DFT results

KO$_3$Ta (space group Pm$\bar{3}$m) (+1.6% biaxial strain in the (111) plane) was studied in r²SCAN (remark: doubtful: the result may have an error that comes from the set-up or the analysis), where its m$_e$* equals 0.43 m0. In the lab, KO3Ta (Pm-3m) shows an electron mass of 0.5 m_e (density-of-states, degenerate n-type, Schottky barrier tunnelling).
Within PBEsol, an atomically thin sheet of Bi$_5$SbTe$_9$ (+1% biaxial strain in its plane) is found to have a m$_e$* of 0.09 m0.
MgCdZn2O4 (space group Amm2) (+1.5% uniaxial strain along [010], other dimensions held) was studied in r²SCAN+D3(BJ), where its m$_e$* equals 0.23 m0.
Within PBE, an atomically thin sheet of GaInSeTe (-1.2% biaxial strain in its plane) is found to have a m$_e$* of 0.15 m0.
In$_2$N$_4$ScY (space group R$\bar{3}$m) was studied in AM05 (remark: doubtful), where its m$_e$* equals 0.20 m0.
Within PBE, GeO$_6$Ti$_2$ (space group C2) (remark: doubtful) is found to have a m$_e$* of 1.82 m0.
Within r²SCAN+rVV10, LiNbO$_6$Sb$_2$ (space group P4mm) is found to have a m$_e$* of 0.58 m0.
Within PBE, Cl$_8$ScV (space group P2) is found to have a m$_e$* of 2.70 m0.